Calculated properties

r2SCAN meta-GGA run on tungsten at the coincidence-lattice interface between the (001) faces of Mo and TiN, solute coverage 1 atom per 0.79 nm², 8:9 coincidence cell, 45° rotation, TiN strained -0.7% and -0.7% (remark: not checked against measurements; an idealized interface, with no sites tried inside the TiN) finished: minimum segregation energy over all sites, relative to a substitutional site in bulk Mo (negative if bound) = 0.15 eV
r2SCAN+rVV10 run on amorphous SiOCN network in which 11% of the atoms are hydrogen (simulation cell Si₄₀O₄₀N₁₈C₁₀H₁₄), reaction Si-C + HF → Si-F + H-C of one molecule with one Si-C bond, one typical site, d(Si–C) = 1.88 Å, ∠Si–C–X = 106°, 106° and 129° to this bond, attacked Si coordination 2 O + 1 N + 1 C, leaving C coordination 2 H + 2 Si (remark: not checked against measurements; the glass is a bond-switching model) finished: relative energy ΔE of the reactant complex (free gas + empty glass = 0) = -0.43 eV
r2SCAN meta-GGA run on non-crystalline In–Ga–Zn oxide with [In]:[Ga]:[Zn] = 1:1:4, O atom (bonded to 1 In and 3 Zn; 3.33 Å from the defect) at an O vacancy holding one H (charge +1; as H on metal; the missing O was bonded to 4 Zn; nearest metals Zn at 1.9 Å, Zn at 2.1 Å, Zn at 2.4 Å, Zn at 2.8 Å and Zn at 2.9 Å) (remark: such values missed their lab check; a learned potential made the glass) finished: NQCC C_Q for ¹⁷O = -3.19 MHz, quadrupolar asymmetry parameter η_Q = 0.79
HSE06-D3(BJ)//r2SCAN+rVV10 run on amorphous Si₃N₄ with 4.3×10¹⁴ cm⁻² NH₂ and 4.3×10¹⁴ cm⁻² NH, reaction [CHO2]* + HfCl4 → Cl* + [CHO2]HfCl3 at a full inhibitor layer of HCOOH (bound by HCOOH + NH2* → CHO2* + NH3; 4.3 per nm²), less one molecule per cell,, in-plane cell area 1.16 nm² (remark: not checked against measurements; an unconfirmed saddle; its edge-sharing tetrahedra may be unusually reactive; one patch of a glass that a learned potential made; the slab has a lower form) finished: apparent barrier (transition state vs. separated reactants) = -0.31 eV, energy barrier with respect to the adsorbed state = 1.23 eV
optB88-vdW//r2SCAN+rVV10 run on a-HfO₂ with an OH site density of 6.7 sites/nm², reaction [C5H7O2]* + Hf(OtBu)4 → OtBu* + [C5H7O2]Hf(OtBu)3* (Hf(OtBu)4 = tetrakis(tert-butoxo)hafnium) at a full inhibitor layer of acetylacetone (enol) (bound by Hacac + OH* → C5H7O2* + H2O; 3.3 per nm²), less one molecule per cell,, in-plane cell area 1.19 nm² (remark: not checked against measurements; an unconfirmed saddle; one patch of a glass that a learned potential made) finished: apparent barrier (transition state vs. separated reactants) = 0.55 eV
CCSD(T)//ωB97X-D3(BJ) run on the gas-phase protolysis SiH3N(CH3)2 + CH3OH → SiH3OCH3 + HN(CH3)2 finished: heat of reaction ΔH at 298 K = -41.1 kJ/mol
rev-vdW-DF2 with HSE06 band edges run on ordered Ga₀.₁₂₅Al₀.₈₇₅N [Cm], Ge replacing Al (Ge_Al), ordered alloy, Wyckoff 4b, NN: 4 N, d_avg = 1.89 Å, Δμ_i = 0 vs. pure elements (remark: not checked against measurements) finished: midgap formation energy = 2.90 eV, defect charge state q (E_F at midgap) = 1 e
ωB97X-D3(BJ) run on gaseous Si(O)H(OH)⁺, doublet, cation of: hydrido(hydroxo)oxosilicon finished: shortest central atom–ligand distance d(Si–O) = 1.558 Å, longest Si(center)–O(ligand) distance = 1.623 Å, distance from the silicon centre to a ligand hydrogen atom = 1.459 Å, minimum H-Si-O angle = 118 °, maximum H-Si-O angle = 121 °, oxygen–silicon–oxygen angle = 122 °
rev-vdW-DF2 run on SiF₃I/TaSi₂(101̄2) (Si-terminated) finished: ΔZPE of adsorption = 0.02 eV, net Bader charge of the adsorbate = -0.03 e, adsorption-induced work function change at a coverage of one adsorbate per 1.53 nm² = -0.05 eV, highest-frequency harmonic mode of the adsorbate = 946 cm^-1
r2SCAN meta-GGA run on In₂O₃ in the amorphous phase, In atom (bonded to 6 O and 1 H; to 6 O without the defect; 2.03 Å from the defect) at interstitial H (charge -1; as H on metal; nearest metals In at 1.9 Å, In at 2.0 Å, In at 2.9 Å, In at 3.0 Å and In at 3.2 Å) (remark: such values missed their lab check, which had only other elements; a learned potential made the glass; usually not the lowest form at this charge; the sign means little, as η is near 1) finished: ¹¹⁵In NMR quadrupolar coupling parameter C_Q = -109 MHz, quadrupolar asymmetry parameter η_Q = 0.91
r2SCAN-D4//ωB97X-D3(BJ) run on dissociative ionization of gaseous MnF₃ into MnF₂ + F⁺ + 2 e⁻ by electron impact (remark: not checked against measurements) finished: thermochemical threshold at 0 K = 21.13 eV
rev-vdW-DF2 run on CH3CC adsorbed on Ir(111) (remark: this method missed its lab check) finished: ΔE_form (ref. CH₄(g) and H₂(g)) = 2.78 eV
r2SCAN+rVV10 run on bare AlN(10-10), surface N atom (bonded to H and 3 Al; level with the adsorbate-free surface's top heavy atom) beside reacted EtOH (split into C2H5O (on Al) and H (on N)), coverage 1.08 per nm² (remark: other products may be lower) finished: nitrogen–hydrogen bond length = 1.02 Å, shortest N-Al bond distance = 1.87 Å, maximum bond distance r_max(N–Al) = 1.92 Å
r2SCAN+rVV10 run on Al₀.₆₇Sc₀.₃₃N with 16.7% cation-site Ga doping in the layered-hexagonal (h-BN-type) phase, layers held planar, wz (0001) in-plane lattice, ε_∥ = 0%, 1 SQS, Al₂₄Sc₁₆Ga₈N₄₈ finished: mean Bader charge on Al atoms = 2.51 e, mean Bader charge on Sc atoms = 1.86 e, mean Bader charge on Ga atoms = 1.69 e, mean Bader charge on N atoms = -2.16 e
r2SCAN+rVV10 run on atomic F adsorbed on bare Cu(100), coverage 0.99 per nm² finished: net Bader charge of the adsorbate = -0.72 e, change in work function on adsorption (ΔΦ) = 0.26 eV, magnitude of the net Hirshfeld spin moment on the adsorbate = 0.00 μ_B
r2SCAN+rVV10 run on w-AlN:Sc with Sc at 33.3% of cation sites, filling adjacent (0001) cation layers successively, Al₃₂Sc₁₆N₄₈ supercell, cell shape and volume relaxed to zero stress (remark: this method missed its lab check) finished: k_t^2 = 9.0 %